1. unsupported w-GaN(11-20) film (P6_3mc, 10 cation layers), H2O coverage of 1 per 29 Å² on each side: one-shot HSE06 on r2SCAN+rVV10 orbitals and geometries (remark: the same calculation in r2SCAN+rVV10 missed its lab check) surface formation energy (mean of both faces, relative to the crystal and free H2O at 0 K) 0.79 J/m², integral adsorption energy per H2O, starting from the uncovered film (negative for exothermic uptake) -1.937 eV
2. substrate-free ZrO2 film with a thickness of 6 cation layers, cut parallel to the (100) plane of the polar Pca21 crystal, polar axis along c, 1 O per surface replaced by 2 Cl each, per 26 Å² cell: r2SCAN on r2SCAN+rVV10 geometries (remark: not checked against measurements) surface formation energy (mean of both faces, relative to the crystal and free HCl and H2O at 0 K) 0.97 J/m², E_form referenced to monoclinic P21/c bulk and free molecular HCl and H2O at 0 K 309.9 meV per cation, parent-crystal ΔE vs. bulk monoclinic (P21/c) 50.0 meV per cation, reaction energy ΔEr of the pristine film with HCl, releasing H2O, per O replaced by 2 Cl (negative if favourable) -0.858 eV, magnitude of the vacuum-level step across the film 0.00 eV
3. unsupported w-ZnO(0001) film (P6_3mc, 2 cation layers), 2×2 cell, adsorbates: OH⁻ (positive face) and H⁺ (negative face), coverage 2 per 36 Å² on each face: r2SCAN+rVV10 (remark: not checked against measurements) surface formation energy (mean of both faces, relative to the crystal and free H2O at 0 K) 0.57 J/m², E − E(bulk P63mc wurtzite + free H2O) at 0 K 323.9 meV per cation
4. freestanding (010)-oriented monoclinic HfO2 (P21/c) thin film with a thickness of 6 cation layers, exchange of one O for 2 Cl on both faces, 1 per face per 26 Å² cell: one-shot HSE06 on r2SCAN+rVV10 orbitals and geometries (remark: not checked against measurements) surface formation energy (mean of both faces, relative to the crystal and free HCl and H2O at 0 K) 1.15 J/m², E_form referenced to monoclinic P21/c bulk and free molecular HCl and H2O at 0 K 315.0 meV per cation, reaction energy ΔEr of the pristine film with HCl, releasing H2O, per O replaced by 2 Cl (negative if favourable) -0.466 eV, IP − IP_bare (each from the bulk valence band edge and averaged over both faces) 0.34 eV
5. a free-standing (011) film of 4 cation layers cut from polar orthorhombic (Pca21) Hf0.5Zr0.5O2, polar axis c, Hf and Zr in alternate planes, with 3 H2O taken up on each face and 1 × (H⁺ taken off on the positive face and H⁺ added on the negative face) per 37 Å² cell: HSE06 on r2SCAN+rVV10 geometries (remark: not checked against measurements) surface formation energy (mean of both faces, relative to the crystal and free H2O at 0 K) -0.05 J/m², energy with respect to the bulk monoclinic (P21/c) phase and isolated H2O at 0 K 38.9 meV per cation, parent-crystal ΔE vs. bulk monoclinic (P21/c) 66.5 meV per cation, change in total energy per cell when the adsorbate-free film takes up H2O (negative if stabilizing) -7.908 eV
6. free-standing rock-salt (Fm-3m) MgO(100) slab with 8 cation layers, 2×2 cell, with 1 × (3 O replaced by 2 N) on each face per 35 Å² cell: one-shot HSE06 on r2SCAN+rVV10 orbitals and geometries (remark: not checked against measurements) surface formation energy (mean of both faces, relative to the crystal and free NH3 and H2O at 0 K) 4.96 J/m², energy relative to the bulk rock salt (Fm-3m) phase and free NH3 and H2O at 0 K 678.9 meV per cation, energy of the substituted film plus released H2O minus that of the bare film plus consumed NH3, per 3 O replaced by 2 N 8.718 eV, IP − IP_bare (each from the bulk valence band edge and averaged over both faces) 1.15 eV
7. Al3Sc (scandium trialuminide) in Pm-3m, (210)-oriented surface, outer planes as cut: Al2/AlSc/Al2/AlSc at depths of 0.0/0.9/1.8/2.7 Å: RPBE//rev-vdW-DF2 (remark: not checked against measurements) surface formation energy (at mid-range chemical potentials) 1.39 J/m²
8. free-standing (10-11) film of 4 cation layers cut from hexagonal (P-3m1) La2O3, indexed with a = 3.9 Å, b = 3.9 Å, c = 6.1 Å, no adsorbates: PBEsol on r2SCAN+rVV10 geometries (remark: not checked against measurements) surface formation energy (mean of both faces) 1.20 J/m², energy relative to the bulk hexagonal (P-3m1) phase 513.7 meV per cation, magnitude of the vacuum-level step across the film 0.01 eV